Simulation summary

Task: estimate the r²SCAN-D4/SMD//B3LYP-D4 result for hydrolytic Si–N scission mediated by aqueous NH3 in a Si(NHSiH3)2(NH2)-NH2 cluster representing silicon nitride (3 added explicit waters, c(etchant) = 1 mol/L, along the associative path) (remark: this method missed its lab check).
Answer: Gibbs free energy of the reactant complex relative to the separated reactants at 25 °C 17.3 kJ mol⁻¹, Gibbs energy of activation for TS1 measured from the separated reactants (Si-O formation and H transfer, 25 °C) 54.4 kJ mol⁻¹, ΔG of the first intermediate (adduct) vs. separated reactants at 25 °C 53.4 kJ mol⁻¹, relative Gibbs energy of the adduct INT2 (25 °C, separated reactants as zero) 1.1 kJ mol⁻¹ and relative Gibbs energy of the post-reaction complex (25 °C, separated reactants as zero) -39.4 kJ mol⁻¹

Task: estimate the r²SCAN+rVV10 on rescaled r²SCAN geometries result for the I interstitial (I_i) in cubic NiAl (nickel monoaluminide) (space group No. 221) (I on the Al site with the host atom pushed off it, p(I2) = 1 bar, assuming no compound formation) (remark: not checked against measurements; the lowest interstitial has a host atom off its site, which may take a high barrier to reach; the small cell strains the interstitial, raising its energy).
Answer: log₁₀ c_eq (dissolved I atoms per host atom, T = 100 °C) -136.3, log₁₀ c_eq (dissolved I atoms per host atom, T = 400 °C) -77.0 and log₁₀ c_eq (dissolved I atoms per host atom, T = 800 °C) -49.4